Task: estimate the result of a mean-field microkinetic model on optB88-vdW//rev-vdW-DF2 (worse than guessing on published processes) for thermal ALD of TiSi2 on Si-terminated C49-TiSi2(021) (axes a < c < b) from TiI4, then SiH3N(CH3)2 (doses: 10 Pa for 2 s then 100 Pa for 10 s, with 5 s purges) (remark: this model missed its lab check; some by-products' volatility is assumed; saturation is unsure, as dense layers rebuild the surface; self-limited growth, with solid C favoured).
Answer: net growth per cycle (GPC) of Si at 300 °C 0.94 atoms/nm² and net growth per cycle (GPC) of Ti at 300 °C 0.47 atoms/nm²

Q: What does a mean-field microkinetic model on r2SCAN+rVV10//rev-vdW-DF2 (worse than guessing on published processes) give for thermal ALD of Ti5Si3 on Si/Ti-terminated Ti5Si3(0001) from Ti(C6H6)2, then SiCl4, then H2 (doses: 10 Pa for 2 s then 100 Pa for 10 s then 100 Pa for 10 s, with 5 s purges) (remark: this model missed its lab check; growth from the precursor alone may be false; the model has no sink for the precursor's carbon, so any that stays limits growth; some by-products' volatility is assumed; no growth of Ti5Si3, with solid TiCl3 favoured; that may be false, as this functional puts deposition too far uphill; the lack of growth may be false, as a ligand can't leave in the model)?
A: The net growth per cycle (GPC) of Si at 100 °C is 0.00 atoms/nm², the net growth per cycle (GPC) of Ti at 100 °C is 0.00 atoms/nm², the net growth per cycle (GPC) of Si at 200 °C is -0.019 atoms/nm² and the net growth per cycle (GPC) of Ti at 200 °C is -0.032 atoms/nm².

Task: estimate the result of a mean-field microkinetic model on r2SCAN+rVV10//rev-vdW-DF2 (worse than guessing on published processes) for TiI4/SiCl4/H2 thermal ALD of TiSi on the Si-terminated TiSi(210) surface (axes b < c < a) (doses: 10 Pa for 2 s then 100 Pa for 10 s then 100 Pa for 10 s, with 5 s purges) (remark: this model missed its lab check; some by-products' volatility is assumed; no growth of TiSi; that may be false, as this functional puts deposition too far uphill).
Answer: net growth per cycle (GPC) of Si at 100 °C 0.00 atoms/nm², net growth per cycle (GPC) of Ti at 100 °C 0.00 atoms/nm², net growth per cycle (GPC) of Si at 400 °C 0.00 atoms/nm² and net growth per cycle (GPC) of Ti at 400 °C 0.00 atoms/nm²